First-principles data

formula, space group, case, functional, remark, result, experiment
W3V, Cmmm, -, DFT-r2SCAN, without LO-TO splitting, maximum zone-center phonon frequency (no LO-TO splitting) 272 cm⁻¹, -
Sr2AgCuS4, C2/m, -, PET-OMAD-S (machine-learned potential), without LO-TO splitting, maximum zone-center phonon frequency (no LO-TO splitting) 339 cm⁻¹, -
MgCl2, P6_3mc, -, r2SCAN+D3(BJ), -, a 3.608 Å; unit-cell parameter c 11.60 Å; mass density 2.418 g/cc; ⟨dNN⟩ 2.490 Å, "MgCl2 (hexagonal, R-3m): density = 2.325 g/cm³ (observed)"
LiYAuAl, F-43m, -, DFT-HSE06, -, calculated Eg^dir 1.396 eV; mh* (harmonic average over directions) 0.281 m_0, -
Y2Zr4Pt5Rh, I4/mmm, -, DFT-r2SCAN, -, calculated energy gap 0.00 eV, -
CaCo2O6, P-31m, "+2.25% uniaxial strain along [11-20], other dimensions held", r2SCAN+rVV10, -, spin polarization near the Fermi level -100 %; largest single-site spin moment (m_max) 1.103 μ_B, -
TiRu3, Pm-3m, -, DFT-r2SCAN, -, mass density 10.42 g/cc; ⟨dNN⟩ 2.705 Å; a 3.825 Å; average Ru-site bond length (12 nearest neighbors) 2.705 Å, -
Mn3Si, Pm-3n, -, HISS, doubtful, bulk modulus B 74 GPa, -